DFT results

| Compound | Symmetry | Case | Method | Remark | Result |
|---|---|---|---|---|---|
| In6GaAs6Sb | Cm, no. 8 | As-site Te (Te_As) (site 2 of 6), substituted fraction x = 1/18 | r2SCAN+D3(BJ) | - | calculated electronic gap between occupied and empty levels 0.000 eV |
| Ag2HgGeSTe3 | Cm, no. 8 | S-site Se (Se_S), substituted fraction x = 1/4 | DFT (LDA) | - | calculated electronic gap between occupied and empty levels 0.000 eV |
| GeBi2Se4 | R-3m, no. 166 | Bi-site Ti (Ti_Bi), substituted fraction x = 1/8 | HLE17 | - | calculated electronic gap between occupied and empty levels 0.489 eV |
| GaAl5N3P3 | P3m1, no. 156 | P-site Te (Te_P) (next to 4 Al), substituted fraction x = 1/12 | DFT-PBEsol | - | calculated electronic gap between occupied and empty levels 0.000 eV |
| YPd3Se4 | Pm-3n, no. 223 | neutral Pd-on-Se antisite (Pd_Se), 32-atom supercell | DFT (r2SCAN) | - | calculated electronic gap between occupied and empty levels 0.000 eV |
| Li2FeBr4 | Cmmm, no. 65 | Fe-site Bi (Bi_Fe), substituted fraction x = 1/4 | hybrid DFT (HSE06) | - | calculated electronic gap between occupied and empty levels 0.412 eV; total spin magnetic moment of the cell 11 μB; highest spin magnetic moment among all atomic sites 3.522 μB |
| zinc tin antimonide (ZnSnSb2) | I-42d, no. 122 | Sn-site Mn (Mn_Sn), x_Mn = 25% | WC | doubtful: the moment doesn't fit the electron count, so bands are partly filled on this k-mesh | calculated electronic gap between occupied and empty levels 0.000 eV |
| Rb3CrH6 | Fm-3m, no. 225 | neutral missing Rb atom (v_Rb) (12-fold site), 40-atom supercell | DD-r2SCANH | - | calculated electronic gap between occupied and empty levels 2.439 eV; total spin magnetic moment of the cell 11 μB; highest spin magnetic moment among all atomic sites 2.917 μB |
| stannite-type Cu2HgSiTe4 | - | Hg-site Ga (Ga_Hg), substituted fraction x = 1/5 | optB88-vdW | - | calculated electronic gap between occupied and empty levels 0.000 eV |
| GaAl4P2As3 | Imm2 | neutral P vacancy (next to 4 Al), 30-atom cell | DFT (r2SCAN) | doubtful | calculated electronic gap between occupied and empty levels 0.312 eV |
| Bi2OS2 | P4/nmm | C substituting for S (4-fold site), 25% C | DFT (LDA) | doubtful: the moment doesn't fit the electron count, so bands are partly filled on this k-mesh | calculated electronic gap between occupied and empty levels 0.000 eV |
| SrRuFeO6 | P312, no. 149 | - | OFR2 | doubtful: the moment doesn't fit the electron count, so bands are partly filled on this k-mesh | calculated electronic gap between occupied and empty levels 0.000 eV |
| ilmenite-type ZnTiO3 | R-3 | Se substituting for Zn, 1 in 8 | DD-r2SCANH | - | calculated electronic gap between occupied and empty levels 2.833 eV |
| kesterite-type CZGeS | - | Zn-site Mo (Mo_Zn), substituted fraction x = 1/4 | HISS | - | calculated electronic gap between occupied and empty levels 1.104 eV |
| Ga4BAs4Sb | R3m, no. 160 | - | vdW-DF2 | - | calculated electronic gap between occupied and empty levels 0.000 eV |
| SrPtO3 | Cmcm | neutral Pt vacancy, 30-atom cell | DFT (r2SCAN) | - | calculated electronic gap between occupied and empty levels 0.000 eV |
| Sr2La4Sn3O2 | I4/mmm | neutral H interstitial, 33-atom cell | hybrid DFT (HSE06) | - | calculated electronic gap between occupied and empty levels 0.000 eV |
| tungstia (WO3) | P-42_1m, no. 113 | W-site Fe (Fe_W), substituted fraction x = 1/8 | hybrid DFT (HSE06) | - | calculated electronic gap between occupied and empty levels 0.973 eV; total spin magnetic moment of the cell 4 μB; highest spin magnetic moment among all atomic sites 1.765 μB |
| Cu2CdSiSe4 | Pmn2_1, no. 31 | Se-site C (C_Se) (site 2 of 3), substituted fraction x = 1/16 | DD-RSH-CAM | - | calculated electronic gap between occupied and empty levels 0.302 eV; highest spin magnetic moment among all atomic sites 0.210 μB |
| InGa5As3Sb3 | Pmm2, no. 25 | neutral missing Sb atom (v_Sb) (site 3 of 3), 24-atom supercell | B3LYP | - | calculated electronic gap between occupied and empty levels 0.000 eV |
| Sn3Ge13 | Cm | neutral Sn vacancy (site 2 of 3), 32-atom cell | hybrid DFT (HSE06) | - | calculated electronic gap between occupied and empty levels 0.000 eV |
| CaCuPtO4 | Imma, no. 74 | - | DFT-PBEsol | - | calculated electronic gap between occupied and empty levels 0.022 eV |
| monoclinic barium bismuth oxide | C2/m, no. 12 | Bi-site W (W_Bi) (site 2 of 2), substituted fraction x = 1/6 | AK13 | doubtful: a missing or small moment may come from starting with too little spin, or none | calculated electronic gap between occupied and empty levels 0.000 eV |
| pyrite-type plumbic oxide | Pa-3, no. 205 | Pb-site Cr (Cr_Pb), substituted fraction x = 1/8 | DFT (r2SCAN) | doubtful: the run may have ended in a false, metastable or unconverged electronic or spin state | calculated electronic gap between occupied and empty levels 0.000 eV |
| CdZnIn4O8 | R3m | neutral In vacancy (4-fold site), 28-atom cell | hybrid DFT (HSE06) | - | calculated electronic gap between occupied and empty levels 0.000 eV; total spin magnetic moment of the cell 3 μB; highest spin magnetic moment among all atomic sites 0.612 μB |
| K2MoO3S | P-1, no. 2 | S-site P (P_S), substituted fraction x = 1/4 | DD-RSH-CAM | - | calculated electronic gap between occupied and empty levels 3.217 eV; total spin magnetic moment of the cell 1 μB; highest spin magnetic moment among all atomic sites 0.453 μB |
| stannite Cu2HgGeS4 | I-42m, no. 121 | Cu-site Pt (Pt_Cu), x_Pt = 25% | DFT (LDA) | - | calculated electronic gap between occupied and empty levels 0.000 eV |
| SbTe | P-3m1, no. 164 | Sb-site Re (Re_Sb) (site 2 of 3), substituted fraction x = 1/18 | rev-vdW-DF2 | - | calculated electronic gap between occupied and empty levels 0.000 eV |
| HgPo | P3121 | Al substituting for Hg, 1 in 12 | optPBE-vdW | - | calculated electronic gap between occupied and empty levels 0.000 eV |
| Al5P4Sb | I-4, no. 82 | P-site Sn (Sn_P), substituted fraction x = 1/16 | DD-RSH-CAM | - | calculated electronic gap between occupied and empty levels 0.796 eV; total spin magnetic moment of the cell 1 μB; highest spin magnetic moment among all atomic sites 0.202 μB |
| Sn2NiF6 | - | 2D form | N12 | - | calculated electronic gap between occupied and empty levels 1.436 eV |
| mercury thioindate (HgIn2S4) | Fd-3m, no. 227 | neutral S-on-Hg antisite (S_Hg), 28-atom supercell | DFT (r2SCAN) | - | calculated electronic gap between occupied and empty levels 0.338 eV |